PBE+D3(BJ) gives Cu2WS2Se2 (space group Fmm2) (+1.6% uniaxial strain along [010]) a first-shell Se bond distance (max.) of 2.444 angstrom and an average strain perpendicular to the loading direction of -0.471 %. PBEsol predicts that Zn3HgSe4 (space group Pm) (-1% biaxial strain in the (010) plane) has a first-shell Se bond distance (max.) of 2.618 angstrom and a relative change in the (010) interplanar spacing of 0.982 %. PBE+D3(BJ) gives NbW3Se8 (space group Pmm2, orthorhombic) (under biaxial strain of -2% in the (010) plane) a first-shell Se bond distance (max.) of 2.567 angstrom and a relative change in the (010) interplanar spacing of 0.797 %. PBE predicts that Al2SeS (space group Pmn21, orthorhombic) (-0.5% [001] uniaxial strain) has a first-shell Se bond distance (max.) of 2.477 angstrom and an average strain perpendicular to the loading direction of 0.223 %.